Computed values

rock-salt barium monotelluride (space group Fm-3m), +3.6% uniaxial strain parallel to [001]
functional: MACE-MPA-0 (machine-learned potential)
E_strained − E_unstrained: 10.90 meV/atom
tension-positive uniaxial stress: 2.040 GPa

Ti5Nb2N7 (space group C2/m), +1.5% biaxial strain in the (010) plane
functional: PET-OMat-S (machine-learned potential)
E_strained − E_unstrained: 6.924 meV/atom
⟨σ_∥⟩ (tension positive): 7.182 GPa

indium gallium phosphide (In3Ga2P5) (space group R3m), uniaxially strained by +1.5% along [11-20], zero transverse strain
functional: PET-OMat-S (machine-learned potential)
E_strained − E_unstrained: 1.858 meV/atom
tension-positive uniaxial stress: 1.636 GPa

cubic CsO4Cl, +3.6% biaxial (111) strain at constant perpendicular cell length
functional: revPBE
E_strained − E_unstrained: 3.655 meV/atom
⟨σ_∥⟩ (tension positive): 0.668 GPa

Cu2ScPS2 (space group I4/mmm), -1% uniaxial strain parallel to [100]
functional: PET-OMAD-S (machine-learned potential)
E_strained − E_unstrained: 0.541 meV/atom
tension-positive uniaxial stress: -0.960 GPa

tetragonal perovskite barium metatitanate, +1.2% uniaxial strain parallel to [001]
functional: rigid-ion Morse (force field)
remark: doubtful
E_strained − E_unstrained: 0.749 meV/atom
tension-positive uniaxial stress: 1.513 GPa

sodium silver selenide (NaAgSe) (space group P4/nmm), +1.5% biaxial (001) strain at constant perpendicular cell length
functional: MACE-MPA-0 (machine-learned potential)
E_strained − E_unstrained: 2.144 meV/atom
⟨σ_∥⟩ (tension positive): 0.986 GPa

Hf2GeSiO8 (space group I-4), -3% biaxial strain in the (110) plane
functional: PBE
remark: doubtful
E_strained − E_unstrained: 22.15 meV/atom